DFT results

| Formula | Symmetry | Case | Method | Remark | Result |
|---|---|---|---|---|---|
| tetragonal HfTa₂Si₂ | P4/mbm | - | r2SCAN-L | - | mean density of states in a window of roughly ±0.2 eV centred on EF 0.207 states/eV per atom |
| TaNb2Si2 | P4/mbm | - | TPSS | - | mean density of states in a window of roughly ±0.2 eV centred on EF 0.605 states/eV per atom |
| orthorhombic Ce₂FeGe₄ | Amm2 | -2% uniaxial deformation along [100] | PBEsol | - | mean density of states in a window of roughly ±0.2 eV centred on EF 1.383 states/eV per atom; spin polarization near EF -19.84 %; largest single-site spin moment (m_max) 0.876 Bohr magnetons; energy difference ΔE with respect to the unstrained lattice 4.028 meV/atom; stress along the uniaxial loading direction (positive for tension) -3.222 GPa |
| cubic Mg₂Sc₆O | Fm-3m | -2.4% (001) biaxial strain | BEEF-vdW | - | mean density of states in a window of roughly ±0.2 eV centred on EF 1.118 states/eV per atom; energy difference ΔE with respect to the unstrained lattice 8.553 meV/atom; mean biaxial stress (tension positive) -2.784 GPa |
| VWIn | P3m1 | - | rev-vdW-DF2 | - | mean density of states in a window of roughly ±0.2 eV centred on EF 0.304 states/eV per atom; ⟨vF⟩ 4.599 10⁵ m/s |
| tetragonal Ti₃Ru | P4/mmm | - | PBEsol | - | mean density of states in a window of roughly ±0.2 eV centred on EF 1.247 states/eV per atom; ⟨vF⟩ 2.828 10⁵ m/s; energy relative to the Immm phase 44.82 meV/atom |
| tetragonal Mo₂N | - | +1.2% [110]/[001] shear strain | vdW-DF | - | mean density of states in a window of roughly ±0.2 eV centred on EF 0.711 states/eV per atom |
| cubic CoPt₇ | Fm-3m | +1% (001) biaxial strain | PBEsol | doubtful | mean density of states in a window of roughly ±0.2 eV centred on EF 1.468 states/eV per atom |
| LaFe2C2 | I4/mmm | - | PBEsol | - | mean density of states in a window of roughly ±0.2 eV centred on EF 0.680 states/eV per atom; Voigt–Reuss–Hill shear modulus 90.86 GPa; modulus of elasticity (Hill average) 231.4 GPa; stiffness matrix element C11 313.6 GPa; stiffness matrix element C12 96.02 GPa; stiffness matrix element C13 118.4 GPa |
| MgZr4Co5 | P4/mmm | on the lattice of MgTi4Co5 | LDA | doubtful | mean density of states in a window of roughly ±0.2 eV centred on EF 0.751 states/eV per atom |
| rhombohedral InGa₂BSb₄ | R3m | pressure: 1 GPa | r²SCAN | - | mean density of states in a window of roughly ±0.2 eV centred on EF 0.059 states/eV per atom |
| rhombohedral Hf₂Zr₂CN₃ | R-3m | - | rev-vdW-DF2 | - | mean density of states in a window of roughly ±0.2 eV centred on EF 0.298 states/eV per atom |
| MoTiTe4 | P2/m | - | GAM | doubtful: a missing or small moment may come from starting with too little spin, or none | mean density of states in a window of roughly ±0.2 eV centred on EF 0.776 states/eV per atom |
| NbMoN2 | R-3m | at 12 GPa | WC | - | mean density of states in a window of roughly ±0.2 eV centred on EF 0.646 states/eV per atom; ⟨vF⟩ 5.476 10⁵ m/s |
| trigonal YLuTi₂O₆ | P-3m1 | lattice parameters set to YLuAl₂O₆ values | LDA | - | mean density of states in a window of roughly ±0.2 eV centred on EF 0.563 states/eV per atom; largest single-site spin moment (m_max) 0.000 Bohr magnetons |
| cubic YRu | Pm-3m | -1.5% uniaxial deformation along [111] | WC | - | mean density of states in a window of roughly ±0.2 eV centred on EF 0.876 states/eV per atom; ⟨vF⟩ 5.473 10⁵ m/s; energy difference ΔE with respect to the unstrained lattice 1.497 meV/atom; stress along the uniaxial loading direction (positive for tension) -1.879 GPa |
| monoclinic Lu₂Mo₂C₃ | C2/m | -0.75% (001) biaxial strain | OFR2 | - | mean density of states in a window of roughly ±0.2 eV centred on EF 0.310 states/eV per atom |
| tetragonal Pt₈Zr | I4/mmm | lattice parameters set to Pt₈Al values | r²SCAN | - | mean density of states in a window of roughly ±0.2 eV centred on EF 0.836 states/eV per atom |
| orthorhombic InB₃N₃P | Amm2 | pressure: 6 GPa | GFN1-xTB (tight binding) | - | mean density of states in a window of roughly ±0.2 eV centred on EF 0.268 states/eV per atom |
| monoclinic W₂N₃Br₃ | Pm | - | optB88-vdW | - | mean density of states in a window of roughly ±0.2 eV centred on EF 0.371 states/eV per atom |
| rhombohedral NiMoO₃ | R-3 | - | PBEsol+SOC | - | mean density of states in a window of roughly ±0.2 eV centred on EF 0.390 states/eV per atom; largest single-site spin moment (m_max) 1.094 Bohr magnetons; largest orbital moment magnitude on any atom 0.103 Bohr magnetons |
| tetragonal ScPt₂Cu | P4/mmm | - | WC | - | mean density of states in a window of roughly ±0.2 eV centred on EF 0.167 states/eV per atom; ⟨vF⟩ 5.346 10⁵ m/s |
| orthorhombic SiZr₂N | Immm | - | LDA | - | mean density of states in a window of roughly ±0.2 eV centred on EF 0.567 states/eV per atom; ⟨vF⟩ 3.509 10⁵ m/s |
| hexagonal Ti₂Sn | P6₃/mmc | - | r2SCAN+SOC | doubtful: the average over energy may be far from the value at the Fermi level itself, and can even change the other way | mean density of states in a window of roughly ±0.2 eV centred on EF 0.473 states/eV per atom |
| NiTa2Se6 | C2/m | at 1.5 GPa | HSE06 | - | mean density of states in a window of roughly ±0.2 eV centred on EF 0.139 states/eV per atom |
| orthorhombic NbWAl₂Rh₂ | Imm2 | lattice parameters set to NbWRu₂Rh₂ values | r²SCAN | - | mean density of states in a window of roughly ±0.2 eV centred on EF 0.851 states/eV per atom |
| orthorhombic Ge₇C | Pmm2 | +2% (010) biaxial strain | OFR2 | - | mean density of states in a window of roughly ±0.2 eV centred on EF 0.069 states/eV per atom |
| tetragonal FeCu₂Ga₃ | P4/mmm | - | HSE06 | - | mean density of states in a window of roughly ±0.2 eV centred on EF 0.143 states/eV per atom; Voigt–Reuss–Hill shear modulus 58.31 GPa; modulus of elasticity (Hill average) 152.6 GPa; stiffness matrix element C11 197.5 GPa; stiffness matrix element C12 117.7 GPa; stiffness matrix element C13 100.4 GPa |
| orthorhombic Hf₃B₄ | Immm | - | PBEsol | doubtful: the average over energy may be far from the value at the Fermi level itself, and can even change the other way | mean density of states in a window of roughly ±0.2 eV centred on EF 0.388 states/eV per atom |
| Sr5CaCd4 | P4/mmm | - | r²SCAN | - | mean density of states in a window of roughly ±0.2 eV centred on EF 0.776 states/eV per atom |
| cubic Ti₇GaN₂ | Fm-3m | - | PBEsol | - | mean density of states in a window of roughly ±0.2 eV centred on EF 0.998 states/eV per atom; Voigt–Reuss–Hill shear modulus 78.93 GPa; modulus of elasticity (Hill average) 205.9 GPa; stiffness matrix element C11 294.1 GPa; stiffness matrix element C12 116.2 GPa; stiffness matrix element C44 72.87 GPa |
| B19 VPt | Pmma | at 2.5 GPa | mBEEF | - | mean density of states in a window of roughly ±0.2 eV centred on EF 0.943 states/eV per atom; ⟨vF⟩ 3.318 10⁵ m/s |